Calculated properties

Crystal, Symmetry, System, Method, Remark, Result
InBi, "Immm, orthorhombic", -, LDA, -, DOS near EF (about ±0.4 eV) 0.473 states/eV per atom
Hf₂Nb₃CN₄, "Cm, monoclinic", -, SCAN, -, DOS near EF (about ±0.4 eV) 0.339 states/eV per atom
Nb₆BiSb, "Pm-3, cubic", -, rSCAN, -, DOS near EF (about ±0.4 eV) 0.608 states/eV per atom; ΔE_mix vs. Pm-3n Nb₃Sb and Pm-3n Nb₃Bi 2.494 meV per atom
SrNi₂As₂, "I4/mmm, tetragonal", "point defect Asᵢ×, biaxial ε∥ = +1.2%, (001) plane in the ordered lattice's basis, cell size 25 atoms", PBE, -, DOS near EF (about ±0.4 eV) 0.609 states/eV per atom
Ag₃Cu₃Sn₂, "Pmm2, orthorhombic", "point defect In_Sn (site 2 of 2), 12.5% In substitution", PBE, doubtful: this method may have relaxed the cell to another structure than the given one, DOS near EF (about ±0.4 eV) 0.278 states/eV per atom
cubic ScN, -, -, WC, -, DOS near EF (about ±0.4 eV) 0.038 states/eV per atom
Sn₃PbGe₄Si₄, "P1, triclinic", -, PBE, -, DOS near EF (about ±0.4 eV) 0.167 states/eV per atom
Ti₂SiGe, "P2/m, monoclinic", "point defect Vac_Ge×, 24-atom supercell", PBE, -, DOS near EF (about ±0.4 eV) 0.752 states/eV per atom
GeSn₇, "P-43m, cubic", -, PBEsol, -, DOS near EF (about ±0.4 eV) 0.107 states/eV per atom
In₂SbBi, "P4mm, tetragonal", "point defect Sn_Sb, 12.5% Sn substitution", BLYP, -, DOS near EF (about ±0.4 eV) 0.356 states/eV per atom
Mo₃ReS₈, "Pmm2, orthorhombic", "point defect Vac_S× (site 4 of 4), 24-atom supercell", LDA, -, DOS near EF (about ±0.4 eV) 0.229 states/eV per atom
Cu3AgIn3Sn, Pmm2, -, PBE, -, DOS near EF (about ±0.4 eV) 0.334 states/eV per atom; ΔE_mix vs. Pmm2 Cu₄In₃Sn and Pmm2 Ag₄In₃Sn 14.58 meV per atom
NiSiAs, F-43m, "Sn substituting for Si, 1 in 8", PBE, -, DOS near EF (about ±0.4 eV) 0.538 states/eV per atom
PtPdSi, I-4m2, "Au substituting for Pd, 1 in 8", PBE, -, DOS near EF (about ±0.4 eV) 0.413 states/eV per atom
Ti₅MoN₆, "C2/m, monoclinic", -, PBEsol, -, DOS near EF (about ±0.4 eV) 0.438 states/eV per atom
PtPdSi₂, "Pmn2₁, orthorhombic", "point defect Sb_Si (site 2 of 2), 12.5% Sb substitution", r2SCAN, -, DOS near EF (about ±0.4 eV) 0.288 states/eV per atom
TiNbO₄, "Cmmm, orthorhombic", "point defect Vac_Nb×, 24-atom supercell", PBEsol, doubtful, DOS near EF (about ±0.4 eV) 0.217 states/eV per atom
TiSnS₂Te₂, "P3m1, trigonal", -, r2SCAN+D3(BJ), -, DOS near EF (about ±0.4 eV) 0.340 states/eV per atom
NbWS₃Se, "P3m1, trigonal", "point defect As_S (site 2 of 3), 1/12 substitution", PBE+D3(BJ), doubtful, DOS near EF (about ±0.4 eV) 0.496 states/eV per atom
Si₃Ge₅, "P1, triclinic", -, PBEsol, -, DOS near EF (about ±0.4 eV) 0.167 states/eV per atom
HfTa₂C₃, "Immm, orthorhombic", "point defect Vac_Ta×, 30-atom supercell", LDA, -, DOS near EF (about ±0.4 eV) 0.241 states/eV per atom
HfTiC2, R-3m, "neutral Hf-on-Ti antisite, 28-atom cell", PBE, -, DOS near EF (about ±0.4 eV) 0.158 states/eV per atom
Heusler LiPd2Ge, Fm-3m, "Co substituting for Pd, 1 in 16", r2SCAN, -, DOS near EF (about ±0.4 eV) 0.393 states/eV per atom; spin polarization near the Fermi level 0.29 %; cell spin magnetic moment 2.222 μB; maximum local spin moment 1.692 μB
NbWSe3Te, P3m1, -, PW91, doubtful, DOS near EF (about ±0.4 eV) 0.451 states/eV per atom
cubic ReO₃, "Pm-3m, cubic", "point defect Vac_O×, 32-atom supercell", PBEsol, doubtful, DOS near EF (about ±0.4 eV) 0.340 states/eV per atom
Ga₅AlPN₅, "Cm, monoclinic", -, PBEsol, doubtful, DOS near EF (about ±0.4 eV) 0.017 states/eV per atom
TiS₂, "P-3m1, trigonal", -, GFN1-xTB (tight binding), doubtful: it relaxed to a cell whose proportions differ from the given one's by over 8%, DOS near EF (about ±0.4 eV) 0.582 states/eV per atom
NbMo2, P-3m1, "Sn substituting for Nb, under +2.4% of biaxial strain in the (0001) plane ({111} on the underlying cubic axes), 16.7% Sn", PBEsol, -, DOS near EF (about ±0.4 eV) 0.660 states/eV per atom
Nb₆CN₂, "P-31m, trigonal", -, PBE, -, DOS near EF (about ±0.4 eV) 0.385 states/eV per atom
Ag6InGa, P4/mmm, -, PBE, -, DOS near EF (about ±0.4 eV) 0.295 states/eV per atom
NiAl₂, "P-3m1, trigonal", -, LDA, -, DOS near EF (about ±0.4 eV) 0.414 states/eV per atom
Lu₂CoAl₈, "Cmmm, orthorhombic", "point defect La_Lu, 1/6 substitution", PBE, -, DOS near EF (about ±0.4 eV) 0.309 states/eV per atom